DFT results

Crystal; Case; Functional; Remark; min(apc, bpc, cpc) [Å]; Median of the three pseudocubic lattice parameters [Å]; Maximum pseudocubic lattice parameter [Å]
monoclinic (P21/c) HfO2 with Y on 3.12% of the cation sites and Ta on 3.12% of the cation sites; stress-free, one quasi-random Hf30YTaO64 cell; DFT-LDA; not checked against measurements; 5.054; 5.147; 5.216
6.25 cat.% La + 3.12 cat.% Ge co-doped tetragonal Hf0.5Zr0.5O2 (P42/nmc) with compensating O vacancies on 1.56% of O sites; zero pressure, one Zr15Hf14La2GeO63 SQS; r2SCAN+rVV10; not checked against measurements; 5.108; 5.108; 5.187
tetragonal (P42/nmc) ZrO2 with Ce on 12.5% of the cation sites; clamped to the polar phase's (001) plane at 0% biaxial strain, in its own lowest orientation, one quasi-random Zr28Ce4O64 cell; r2SCAN+rVV10; not checked against measurements; 5.112; 5.120; 5.307
polar orthorhombic (Pca21) ZrO2 with Ba on 3.12% of the cation sites and compensating vacancies on 1.56% of the O sites; lattice-matched to the polar phase's (111) plane under +3% biaxial strain, own minimum-energy orientation, cation disorder from a single Zr31BaO63 SQS; r2SCAN+rVV10; not checked against measurements; 5.128; 5.157; 5.361
O-deficient, Sr-doped monoclinic ZrO2 (P21/c), 3.12% of cation sites holding Sr and 1.56% of O sites empty for charge neutrality; lattice-matched to the polar phase's (001) plane under 0% biaxial strain, own minimum-energy orientation, cation disorder from a single Zr31SrO63 SQS; r²SCAN; not checked against measurements; 5.078; 5.297; 5.323
monoclinic (P21/c) Hf0.5Zr0.5O2 with Gd on 12.5% of the cation sites and compensating vacancies on 3.12% of the O sites; clamped to the polar phase's (001) plane at -2% biaxial strain, in its own lowest orientation, one quasi-random Hf14Zr14Gd4O62 cell; GGA-PBEsol; not checked against measurements; 4.979; 5.152; 5.404
antipolar orthorhombic (Pbca) HfO2 co-doped with 12.5 cat.% Lu and 12.5 cat.% Ta; zero pressure, one Hf24Lu4Ta4O64 SQS; r²SCAN; not checked against measurements; 5.012; 5.073; 5.231
antipolar orthorhombic (Pbca) HfO2 with Al on 6.25% of the cation sites and compensating vacancies on 1.56% of the O sites, with the dopants filling adjacent cation planes in turn, normal to the polar phase's c axis; fully relaxed Hf30Al2O63 supercell; r²SCAN; not checked against measurements; 4.993; 5.048; 5.200
tetragonal (P42/nmc) ZrO2 with Lu on 6.25% of the cation sites and Nb on 6.25% of the cation sites; stress-free, one quasi-random Zr28Lu2Nb2O64 cell; r²SCAN; not checked against measurements; 5.094; 5.104; 5.228
polar orthorhombic (Pca21) Hf0.5Zr0.5O2 with Y on 6.25% of the cation sites and compensating vacancies on 1.56% of the O sites; lattice-matched to the polar phase's (001) plane under +2% biaxial strain, own minimum-energy orientation, cation disorder from a single Hf15Zr15Y2O63 SQS; r2SCAN+rVV10; not checked against measurements; 4.997; 5.156; 5.368
tetragonal Hf0.5Zr0.5O2 in P42/nmc with Ca at 3.12% of the cation sites, compensating O vacancies at 1.56% and non-compensating O vacancies at 3.12% of the O sites; zero pressure, one Zr16Hf15CaO61 SQS; DFT-LDA; not checked against measurements; 5.022; 5.029; 5.088
tetragonal P42/nmc ZrO2 co-doped with Ga on 12.5% of cation sites and F on 6.25% of anion sites; zero pressure, one Zr28Ga4O60F4 SQS; HSE; "not checked against measurements; the tetragonal cell is distorted, and is tetragonal only on average"; 5.061; 5.063; 5.257
tetragonal (P42/nmc) HfO2 with Mn on 3.12% of the cation sites and compensating vacancies on 1.56% of the O sites; stress-free, one quasi-random Hf31MnO63 cell; DFT-LDA; not checked against measurements; 5.006; 5.006; 5.093
Te-substituted HfO2 (monoclinic, P21/c) with a Te cation fraction of 12.5%; zero pressure, one Hf28Te4O64 SQS; GGA-PBEsol; not checked against measurements; 5.142; 5.179; 5.341
non-polar orthorhombic HfO2 (space group Pbcn) doped with 6.25 cat.% Ce; lattice-matched to the polar phase's (111) plane under +1% biaxial strain, own minimum-energy orientation, cation disorder from a single Hf30Ce2O64 SQS; r2SCAN+rVV10; not checked against measurements; 5.023; 5.195; 5.491
La/Ta co-doped tetragonal ZrO2 (P42/nmc) with 3.12% La and 3.12% Ta on the cation sites; zero pressure, one Zr30LaTaO64 SQS; r2SCAN+rVV10; not checked against measurements; 5.095; 5.101; 5.225